Task: estimate the PBE0-D3(BJ)//ωB97X-D3(BJ) result for the gas-phase ion-pair formation e⁻ + TeH(NHMe) → TeH⁻ + NHMe⁺ (rearranged) + e⁻ (remark: not checked against measurements).
Answer: thermodynamic threshold energy at 0 K 5.93 eV

Q: What does B2GP-PLYP-D3(BJ)//ωB97X-D3(BJ) give for the gas-phase dissociative electron attachment e⁻ + ZrCp(NH2) → ZrCp + NH2⁻ (remark: not checked against measurements; a ground state's spin is unsure)?
A: The thermodynamic threshold energy at 0 K is 3.88 eV.

Q: What does ωB97M-V//ωB97X-D3(BJ) give for the gas-phase dissociative ionization e⁻ + SnEt2Cl2 → SnEtCl2 + C2H5⁺ + 2 e⁻ (remark: not checked against measurements)?
A: The thermodynamic threshold energy at 0 K is 10.70 eV.

Task: estimate the ωB97M-V//ωB97X-D3(BJ) result for the gas-phase dissociative ionization e⁻ + GaMePh → GaMe⁺ + Ph + 2 e⁻ (remark: not checked against measurements).
Answer: thermodynamic threshold energy at 0 K 9.63 eV

Q: What does B2GP-PLYP-D3(BJ)//ωB97X-D3(BJ) give for the gas-phase dissociative ionization e⁻ + IrCp(CO)(N2) → Ir(CO)(N2)⁺ + Cp + 2 e⁻ (remark: not checked against measurements)?
A: The thermodynamic threshold energy at 0 K is 12.20 eV.

Task: estimate the r²SCAN-D4//ωB97X-D3(BJ) result for dissociative electron ionisation of an isolated V(O)H₂ molecule into V(O)H⁺, atomic hydrogen and 2 outgoing electrons (remark: not checked against measurements).
Answer: thermodynamic threshold energy at 0 K 10.67 eV

Q: What does r²SCAN-D4//ωB97X-D3(BJ) give for the gas-phase dissociative ionization e⁻ + GeCl3(OSiMe3) → GeCl3⁺ + OSiMe3 + 2 e⁻ (remark: not checked against measurements)?
A: The thermodynamic threshold energy at 0 K is 12.74 eV.

Q: What does r²SCAN-D4//ωB97X-D3(BJ) give for the gas-phase ion-pair formation e⁻ + AuI2 → AuI⁺ + I⁻ + e⁻ (remark: not checked against measurements)?
A: The thermodynamic threshold energy at 0 K is 8.36 eV.

Q: What does B2GP-PLYP-D3(BJ)//ωB97X-D3(BJ) give for dissociative electron ionisation of an isolated IrH₂Cl molecule giving neutral IrH₂, Cl⁺ and 2 outgoing electrons (remark: not checked against measurements)?
A: The thermodynamic threshold energy at 0 K is 16.30 eV.

Task: estimate the PBE0-D3(BJ)//ωB97X-D3(BJ) result for the gas-phase dissociative ionization e⁻ + AlOF → AlF⁺ + O + 2 e⁻ (remark: not checked against measurements).
Answer: thermodynamic threshold energy at 0 K 13.54 eV

Task: estimate the CCSD(T)//ωB97X-D3(BJ) result for BiCl₂⁻ formation by electron attachment to gas-phase BiCl₃ with loss of a neutral chlorine atom (remark: not checked against measurements).
Answer: thermodynamic threshold energy at 0 K 0.63 eV

Q: What does PBE0-D3(BJ)//ωB97X-D3(BJ) give for the gas-phase dissociative ionization e⁻ + AlCp → Al⁺ + Cp + 2 e⁻ (remark: not checked against measurements)?
A: The thermodynamic threshold energy at 0 K is 10.06 eV.

Q: What does ωB97M-V//ωB97X-D3(BJ) give for the gas-phase dissociative ionization e⁻ + MoOCl(OiPr) → MoOCl⁺ + OiPr + 2 e⁻ (remark: not checked against measurements)?
A: The thermodynamic threshold energy at 0 K is 12.45 eV.

Task: estimate the B2GP-PLYP-D3(BJ)//ωB97X-D3(BJ) result for the gas-phase dissociative electron attachment e⁻ + Hf(OiPr) → Hf + OiPr⁻ (remark: not checked against measurements; an atom's spin-orbit lowering may be too small).
Answer: thermodynamic threshold energy at 0 K 3.65 eV

Q: What does CCSD(T)//ωB97X-D3(BJ) give for the gas-phase dissociative ionization e⁻ + SiHClI → SiHCl + I⁺ + 2 e⁻ (remark: not checked against measurements)?
A: The thermodynamic threshold energy at 0 K is 12.06 eV.

Q: What does CCSD(T)//ωB97X-D3(BJ) give for the gas-phase dissociative electron attachment e⁻ + MoF2(OH) → MoF2⁻ + OH (remark: not checked against measurements; a ground state's spin is unsure)?
A: The thermodynamic threshold energy at 0 K is 3.02 eV.